Compound	Space group	Functional	Magnetic moment [μB/atom]
LiSi6S	C2/m	r²SCAN+rVV10	0.00
rhombohedral BaTiO3	R3m	r²SCAN+rVV10	0.00
SnAu4Sb3	Imm2	r2SCAN meta-GGA	0.00
beta-GaS	P63/mmc	r²SCAN+D4	0.00
CH3Cl	Cmc21	r²SCAN+rVV10	0.00
TlInO4H4	C2	DFT (PBEsol)	0.00
CuAc2CsSe3S	Cmcm	r2SCAN meta-GGA	0.00
Hf3N	P63/mmc	r2SCAN meta-GGA	0.00
In2Pd	I4/mcm	r²SCAN+rVV10	0.00
ZnSrSb2	I4/mmm	r²SCAN+rVV10	0.00
BiAgSBr2	Cmcm	r²SCAN+D4	0.00
PbNbS2	P-6m2	r2SCAN meta-GGA	0.00